First-principles data

oxygen-vacancy–nitrogen complex near the interface of an amorphous HfO₂ film on amorphous InGa₃Zn₂O₈, a-HfO₂ side of interface 1, d = 1.0 Å | r2SCAN (remark: one site in one model; includes a wider rearrangement of the stack; the same calculation in HSE06 missed its lab check) | defect level (+4/+3) above EV of a-InGa₃Zn₂O₈: 1.24 eV | defect level (+3/-1) above EV of a-InGa₃Zn₂O₈: 1.48 eV
near-interfacial O_i defect in an a-Al₂O₃/a-InGa₃Zn₂O₈ stack, depth of 1.6 Å in amorphous InGa₃Zn₂O₈ from interface 2, 1 O neighbor(s) in charge state +2, 2 Ga and 1 Zn neighbor(s) in charge state -2 | HISS (remark: one site in one model; a metastable level in HSE06; the glass itself may hold the carrier; includes a wider rearrangement of the stack; the same calculation in HSE06 missed its lab check) | defect level (0/-1) above EV of a-InGa₃Zn₂O₈: 2.94 eV